{"compound": "pristine (0001) facet of h-La2O3", "system": "reaction La* + Hacac(g) → La(acac)* + H* (on O) at a top La atom (originally bonded to 6 O), surface area of 1.20 nm² per cell", "method": "HSE06-D3(BJ)//r2SCAN+rVV10", "remark": "not checked against measurements", "reaction energy of the ligand's uptake [eV]": -2.06}
{"compound": "Zn–Sn pair (neutral atoms, isolated)", "system": "lowest electronic state found, classical scattering, repulsive part of the potential, Sn projectile on a stationary Zn target, lab-frame energy", "method": "scalar-relativistic r2SCAN", "remark": "not checked against measurements", "Sn at 282 eV [eV Å²]": 571, "Sn at 845 eV [eV Å²]": 1110, "Sn at 2816 eV [eV Å²]": 2010, "Sn at 8447 eV [eV Å²]": 3190}
{"compound": "the aqueous cleavage of the Si-N bond of Si(NHSiH3)3-NH2 (a cluster model of silicon nitride) by NH2O⁻", "system": "3 further explicit waters, etchant at 1 mol/L, associative path", "method": "r2SCAN-D4/SMD//B3LYP-D4", "remark": "this method missed its lab check; the change with temperature is unreliable; a lower path may exist; ωB97M-V's Si-N barriers are far below those from measured etch rates", "common logarithm of the transition-state theory (TST) rate per bond per second in 1 molar etchant at 80 °C": 1.8}
{"compound": "α-quartz SiO2", "space_group": "#154", "system": "vacancy–Li defect pair (Va_Si–Li_i), charge -2, spin 1/2, about C1 symmetry, nucleus: Si with 4 O at 1.59 to 1.65 Å, 3.59 Å from the atom with the most spin", "method": "DFT-HSE06", "remark": "HSE06, which gave the structure, may spread the hole too far; the isotropic part lacks core polarization", "smallest-magnitude principal value of the ²⁹Si hyperfine tensor [MHz]": 3.74, "middle principal silicon-29 HFC value by magnitude [MHz]": 3.96, "largest-magnitude principal value of the ²⁹Si hyperfine tensor [MHz]": -6.60}